Calculations on an Ir dopant on a Ga site (IrGa) in wurtzite GaN (charge -1, spin 3/2, about C3v symmetry, nucleus: N with 3 Ga at 1.90 to 1.91 Å and 1 Ir at 2.14 Å, 2.14 Å from the atom with the most spin, mean of 3 alike) with hybrid DFT (HSE06) yield a ¹⁴N A-tensor eigenvalue of smallest magnitude of 6.23 MHz, a principal component of A(¹⁴N) with the second-largest magnitude of 6.37 MHz, a ¹⁴N hyperfine A-tensor eigenvalue with the largest absolute value of 10.2 MHz and a core-polarization correction to the ¹⁴N Fermi-contact hyperfine coupling of -2.28 MHz.